DFT results

Task: estimate the r²SCAN result for an O vacancy (charge +1; the missing O was bonded to 1 Ga and 3 Zn; nearest metals Ga at 1.8 Å, Zn at 2.5 Å, Zn at 2.5 Å, Zn at 2.7 Å and Zn at 3.7 Å) in a-InGaZnO₄ at a low density of 5.24 g/cm³ (remark: not checked against measurements; a learned potential made the glass; this form is never the stable one in HSE06).
Answer: standard deviation of the whole ESR pattern from In, Ga and H hyperfine splittings 104.1 mT, standard deviation of the whole ESR pattern from In, Ga and H hyperfine splittings (without the nucleus that adds most) 10.8 mT and participation ratio of the spin (as a share of a cell of about 170 atoms) 0.026

Q: What does r2SCAN on r2SCAN+rVV10 geometries give for the reaction Si-O + H2O → Si-OH + H-O of one molecule with one Si-O bond in amorphous ZrSiO4 (at one 1.64 Å bond picked for a low transition state, with the attacked Si bonded to 4 O, and the leaving O to 1 Si and 2 Zr at angles of 100° and 137° to the bond) (remark: barely checked against measurements; a learned potential made the glass; other bonds change too; probably about 0.2 eV too low, to judge by coupled cluster on molecules; the search is unsure in glasses with a metal; the highest of 2 saddles; the attacked bond doesn't fully break)?
A: The transition-state energy (relative to the free gas and the empty glass) is 0.23 eV.

Task: estimate the RPBE on rescaled r2SCAN geometries result for an unsupported 1.76-nm-thick nanosheet with (11-20) faces, made of ruthenium in #194 (13-atomic-layer film with current flowing along [0001] at 300 K) (remark: not checked against measurements; functionals differ widely on its moments).
Answer: ballistic conductance per width 24.4 G₀/nm, ballistic conductance per cross-sectional area 1.06 ×10¹⁵ S/m², ratio to the bulk's ballistic conductance per area 0.644, ratio to the bulk's conductivity (at the same constant relaxation time) 0.398 and share of the ballistic conductance in the majority spin channel 50 %

Task: estimate the LDA result for t-phase Hf₀.₅Zr₀.₅O₂ (P42/nmc) with 12.5% Y (cation-site basis) and 3.12% compensating O vacancies (O-site basis) (ε_xx = ε_yy = -2% referred to the polar phase's (111) plane, this phase's own lowest-energy orientation, one SQS realization, Hf₁₄Zr₁₄Y₄O₆₂) (remark: not checked against measurements).
Answer: shortest edge of the pseudocubic cell 5.031 Å, middle edge of the pseudocubic cell 5.058 Å and longest edge of the pseudocubic cell 5.063 Å

Task: estimate the CCSD(T)//ωB97X-D3(BJ) result for the gas-phase dissociation GaH3(py) → GaH3 + pyridine (py: pyridine) (remark: not checked against measurements).
Answer: bond dissociation energy at 0 K 0.99 eV

Q: What does r2SCAN ΔSCF on r2SCAN+rVV10 geometries give for a C atom (bonded to 3 H and C; one of 2 alike) of intact adsorbed iPrOH on clean TiN(100) slab (adsorbate coverage of 0.86 per nm²) (remark: not checked against measurements)?
A: The initial-state part of the C 1s shift (relative to C bonded to 3 H and C in gaseous iPrOH, after adding the adsorbate-free surface's work function) is 0.54 eV.

Q: What does r2SCAN ΔSCF on HSE06 geometries give for a Hf atom (bonded to 5 O at 1.93 to 2.11 Å; 4.5 Å from the defect's centre; 1.5 Å into the amorphous HfO2 from the interface) at an O vacancy with added H (charge +1; 0.4 Å into the amorphous HfO2 from the interface) in a stack of all-amorphous HfO₂-on-In₃GaZn₂O₈ stack (remark: atoms' shifts narrowly missed their lab check; one small model of the interface; atoms move off their sites; the passivant doesn't stay bonded at the defect; the frozen core made Hf's shifts 21% too large in test molecules)?
A: The core-level Hf 4f binding-energy shift (relative to the mean line inside the amorphous HfO2 without the defect) is -0.01 eV.

Q: What does PBE0-D3(BJ)//ωB97X-D3(BJ) give for the gas-phase dissociation HfPhCl3 → HfPhCl2 + Cl (remark: not checked against measurements)?
A: The bond dissociation energy at 0 K is 5.34 eV.

Task: estimate the r2SCAN+rVV10 result for polar orthorhombic (Pca21) ZrO2 with Ca on 3.12% of the cation sites and compensating vacancies on 1.56% of the O sites ((111) film at +3% biaxial strain, one quasi-random Zr31CaO63 cell, lowest unconstrained path found for polarization reversal in 32 formula units).
Answer: volume per cation site (at the transition state) 34.95 Å³ and calculated band gap (at the transition state) 4.12 eV

Task: estimate the transition-state theory with Eckart tunneling on PBE0-D3(BJ)//ωB97X-D3(BJ) result for the gas-phase ligand exchange Pt(MeCp)(CH3)3 + AlCl3 → Pt(CH3)3Cl + Al(MeCp)Cl2 (remark: not checked against measurements; in ωB97M-V at 300 °C it's limited by the products' separation, so only an upper bound; overstated, as the saddle lies below the reactants).
Answer: log10 of the rate constant in cm³ molecule⁻¹ s⁻¹ (100 °C, high-pressure limit) -20.4, log10 of the rate constant in cm³ molecule⁻¹ s⁻¹ (200 °C, high-pressure limit) -17.8, log10 of the rate constant in cm³ molecule⁻¹ s⁻¹ (300 °C, high-pressure limit) -16.1 and log10 of the rate constant in cm³ molecule⁻¹ s⁻¹ (400 °C, high-pressure limit) -15.0

Task: estimate the scalar-relativistic Hartree-Fock result for the Ag–Te pair (neutral atoms, isolated) (lowest-energy electronic solution found, vs. two non-interacting atoms) (remark: not checked against measurements).
Answer: interaction energy (0.8 Å apart) 693.4 eV, interaction energy (0.9 Å apart) 441.5 eV, interaction energy (1 Å apart) 285.8 eV, interaction energy (1.1 Å apart) 183.1 eV, interaction energy (1.2 Å apart) 117.1 eV and interaction energy (1.3 Å apart) 75.51 eV

Task: estimate the r2SCAN ΔSCF on r2SCAN+rVV10 geometries result for a surface Ru atom (bonded to 6 Al and 4 Ru, and to C and O of the adsorbate; 0.1 Å above the adsorbate-free surface's top heavy atom) beside intact adsorbed HCOOH on clean RuAl(110) slab (adsorbate coverage of 1.00 per nm²) (remark: its lab check passed, but had no case like this; its calibration, in a metal, may not carry over; at best metastable, as a reacted form is lower).
Answer: core-level Ru 3d5/2 binding energy (from the Fermi level, calibrated to one measured line) 279.17 eV

Task: estimate the HSE06 result for a hafnium atom occupying a magnesium lattice site (Hf_Mg) in B1 magnesium oxide (ground-state structure at each charge state q) (remark: the supercell may bias an open shell's anisotropy; not checked against measurements).
Answer: lowest principal value of the elastic dipole (positive if it expands the crystal) (charge +1, Fermi level at the valence band top) 6.9 eV, middle principal value of the elastic dipole (positive if it expands the crystal) (charge +1, Fermi level at the valence band top) 9.9 eV and highest principal value of the elastic dipole (positive if it expands the crystal) (charge +1, Fermi level at the valence band top) 9.9 eV

Task: estimate the B2GP-PLYP-D3(BJ)//ωB97X-D3(BJ) result for the gas-phase dissociative electron attachment e⁻ + Mo(NMe2)4 → Mo(NMe2)3 + NMe2⁻ (remark: not checked against measurements).
Answer: thermochemical threshold energy at 0 K 2.69 eV

Q: What does rev-vdW-DF2//r2SCAN+rVV10 give for the ligand transfer F* + AlH(CH3)2 → H* + AlF(CH3)2, which hands H to the added Al atom (originally bonded to 5 F) on α-AlF₃ (01-12) surface with one additional AlF₃ unit on it (1.92 nm^2 surface supercell) (remark: not checked against measurements)?
A: The adsorption energy before reaction (negative if bound) is -2.23 eV and the reaction energy (from the separated reactants to the separated products) is -0.28 eV.

Task: estimate the LAK with a full core hole on r2SCAN geometries result for an O atom (neighbours In at 2.17 Å (which has 6 O), In at 2.23 Å (6 O), In at 2.23 Å (6 O), In at 2.28 Å (5 O)) in amorphous InGaZnO_x (In/Ga/Zn molar ratio 10/1/1) (melt-quench model no. 1, without defects, 1 eV smearing, energy calibration from the experimental ZnO peak position) (remark: such values missed their lab check; a learned potential made the glass).
Answer: onset of the O K-edge absorption (where the cross-section reaches 0.25 Mb) 531.26 eV, centroid of the O K-edge absorption (over 528 to 548 eV) 537.92 eV, peak energy of the O K-edge absorption (1st of 2 peaks) 533.7 eV and peak energy of the O K-edge absorption (2nd of 2 peaks) 538.4 eV

Q: What does r²SCAN give for hydrogen interstitial (H_i) in a-In-Ga-Zn-O with In:Ga:Zn = 1:4:1 (charge state q = +1, hydroxyl with r(O–Ga) = 1.90, 2.05 Å and r(H···O) = 1.99 Å to the next O) (remark: a learned potential made the glass; this method's wavenumbers just missed their lab check)?
A: The harmonic O-H stretch wavenumber is 3394 cm-1, the O-H bond length is 0.984 Å and the Bader charge of H is 0.62 e.

Q: What does r²SCAN give for N on O's site in amorphous Ga-Zn oxide (Ga:Zn = 1:2) (at an O site originally bonded to Ga at 1.89 Å, Zn at 1.96 Å, Zn at 2.01 Å, Zn at 2.02 Å) (remark: a learned potential made the glass; not checked against measurements, and a related check on crystals missed; a single hole may be bound too weakly; one site in one model)?
A: The effective correlation energy U is 0.12 eV.

Q: What does transition-state theory on rev-vdW-DF2//r2SCAN+rVV10 give for the reaction C4H10O3P* + H2O → BuPO3H2 + OH* at a full inhibitor layer of butylphosphonic acid (bound by BuPO3H2 → PC4H10O3* + ½ H2; 5.4 per nm²) on bare W(110) (1.48 nm² cell, gas at 10 Pa) (remark: r2SCAN+rVV10 missed its lab check on layers' densities and losses; other bonds change too; the loss may only thin the layer)?
A: The log10 of the net rate per site in s⁻¹, ignoring competing reactions (150 °C) is -11.4, the log10 of the net rate per site in s⁻¹, ignoring competing reactions (250 °C) is -9.3, the log10 of the net rate per site in s⁻¹, ignoring competing reactions (350 °C) is -7.8 and the log10 of the net rate per site in s⁻¹, ignoring competing reactions (450 °C) is -6.7.

Task: estimate the transition-state theory on RPBE//r2SCAN+rVV10 result for the reaction SiCl4(g) → SiCl3* + Cl* (dissociative adsorption) at the two atoms of one dimer (bare Si and bare Si) on otherwise H-covered Si(001)-2×1 (2.36 nm² cell) (remark: r2SCAN+rVV10 missed its lab check on barriers).
Answer: log10 of the rate of crossing the barrier in s⁻¹ (from the gas at 1 Torr, per free site, 400 °C) -4.0, log10 of the rate of crossing the barrier in s⁻¹ (from the gas at 1 Torr, per free site, 600 °C) -2.7, log10 of the rate of crossing the barrier in s⁻¹ (from the gas at 1 Torr, per free site, 800 °C) -1.8 and log10 of the rate of crossing the barrier in s⁻¹ (from the gas at 1 Torr, per free site, 1000 °C) -1.2

Q: What does PBE0-D3(BJ)//ωB97X-D3(BJ) give for the electron-induced dipolar dissociation of gaseous SiH₃(SH) into H⁻ and SiH₂(SH)⁺ (remark: not checked against measurements)?
A: The thermochemical threshold energy at 0 K is 10.43 eV.

Task: estimate the r2SCAN+rVV10 result for one Ar atom in BPSG with an atomic ratio B:P:Si = 3:2:14 (modeled as Si₂₈B₆P₄O₇₅) (at one cell's bottleneck, in a ring of 5 Si, 1 B, 1 P and 7 O atoms, centred 2.24 Å from the nearest atom of the undisturbed glass, closest contact Ar to B 2.65 Å, at the transition state) (remark: the glass is a bond-switching model).
Answer: harmonic wavenumber of the guest with the glass held still (highest mode) 240 cm-1 and harmonic wavenumber of the guest with the glass held still (2nd highest mode) 160 cm-1

Q: What does r2SCAN on r2SCAN+rVV10 geometries give for the reaction Si-N + HF → Si-F + H-N of one molecule with one Si-N bond in amorphous Si4O5N2 (at one 1.84 Å bond picked for a low product, with the attacked Si bonded to 3 O and 1 N, and the leaving N to 3 Si at angles of 110° and 142° to the bond) (remark: the same calculation in r2SCAN+rVV10 missed its lab check on reaction energies; a learned potential made the glass)?
A: The reaction energy (from the free gas and the empty glass, negative if favourable) is -2.79 eV.

Q: What does scalar-relativistic r2SCAN give for the Cl–Sb pair (neutral atoms, isolated) (lowest-energy electronic state found)?
A: The energy of the next electron configuration found above the lowest (0.3 Å apart) is 0.46 eV, the energy of the next electron configuration found above the lowest (0.45 Å apart) is 0.01 eV, the energy of the next electron configuration found above the lowest (0.6 Å apart) is 0.03 eV and the energy of the next electron configuration found above the lowest (0.7 Å apart) is 0.75 eV.